First-principles data

## H2 adsorbed on Mo(110) precovered with 1.1 PhEt per nm², 1.75 nm² cell, PhEt: ethylbenzene
RPBE//rev-vdW-DF2 results
remark: the same calculation in rev-vdW-DF2 missed its lab check on clean surfaces; it may split as it lands; the clean surface's cell may differ in width
change in adsorption energy from the clean surface (positive if weaker): 0.01 eV

## CO2 on O-precovered Ru(0001) (11.8 O/nm²), 1.02 nm² cell
optB88-vdW//rev-vdW-DF2 results
remark: the same calculation in rev-vdW-DF2 missed its lab check on clean surfaces; it binds differently on the clean surface
change in adsorption energy from the clean surface (positive if weaker): 0.16 eV

## Rh(C2H4)2(acac) adsorbed on Rh(111) precovered with 15.9 Si per nm², 1.57 nm² cell, acac: acetylacetonate
rev-vdW-DF2 results
remark: this method missed its lab check on clean surfaces; it may split as it lands; it binds differently on the clean surface
change in adsorption energy from the clean surface (positive if weaker): 1.46 eV